Simulation summary

crystal	symmetry	system	functional	remark	result
La2Pd4Al3Si	#115	neutral Al on the La site, periodic cell with 30 atoms	DFT-r2SCAN	-	average outward breathing displacement of the defect's nearest neighbours -0.022 angstrom; max. displacement of host atoms 0.140 angstrom
Au4AgCu2Sn5	#156	neutral Ag on the Sn site (site 5 of 5), 36-atom cell, μi = μi(pure element)	DFT-HSE06	doubtful: it includes the strain energy of another functional's geometry	formation energy E_f 0.49 eV
(001) ZrRh8Sb2 surface	#71	18.2 Å thick film	DFT-r2SCAN	-	work function φ 4.80 eV
avogadrite (KBF4)	Pnma	(100) surface, 13.0 Å film	rev-vdW-DF2	-	computed smallest valence-to-conduction band gap at the same k-point 7.002 eV
(11-20) CsRbAuCl surface	#160	14.4 Å thick film	DFT-HSE06	-	ionisation energy 4.75 eV
SrNi4P2	Cmmm	(100) surface, 9.7 Å film	DFT-r2SCAN	-	D(E) averaged from about 0.2 eV below to about 0.2 eV above EF 0.705 states/eV per atom
InP	-	(110) film, about 10 Å thick, with As for the outermost P	DFT-HSE06	-	ionisation energy 5.37 eV
CsTiTe2	#15	-	DFT-r2SCAN	-	heat of formation -1.12 eV atom⁻¹
Mg3Zn4Se7	#160	-	SOGGA	-	heat of formation -0.83 eV atom⁻¹
SrCaWO5	#1	-	DFT-r2SCAN	doubtful	orientationally averaged effective hole mass (harmonic average) 2.900 m_e
AgCu2Al2	P4/mbm	-	DFT (LDA)	doubtful: it includes the strain energy of another functional's geometry	heat of formation -0.13 eV atom⁻¹
Au4Ag	#139	-	DFT-r2SCAN	-	lattice parameter a 2.926 angstrom; unit cell dimension c 20.41 angstrom